Calculated properties

r2SCAN+U gives CoCrZrO5 (P21/c) a mass per unit volume of 5.68 g/cm³ and an energy relative to competing phases of 122 meV atom⁻¹. r2SCAN+rVV10 predicts that HfV6Te8 (P-3m1) has an atomic volume of 24.2 Å³ per atom.